Calculated properties

We ran rev-vdW-DF2 on a 6-layer stack of MoS2 in AbA BcB AbA CaC BcB CaC stacking (sites lettered from the bottom, anions in capitals) (remark: not checked against measurements) and found that its cell parameter a (kept at the isolated-layer value) is 3.163 Å, its change in electrostatic potential from the bottom vacuum to the top vacuum is 63.5 mV and its vertical 2D polarization (up is positive) is 0.562 pC/m.
We ran rev-vdW-DF2 on an antiparallel bilayer of GaSe-type InS on SnSe2 sliding from AbC AccA to AbC BaaB stacking (stacking listed bottom to top, anions in uppercase, layers strained to a common in-plane lattice constant) (remark: not checked against measurements) and found that its lattice parameter is 3.859 Å, its Δ(V_vac,top − V_vac,bottom) is -52.5 mV and its switchable P_2D (half the absolute change in vertical dipole per area) is 0.233 pC/m.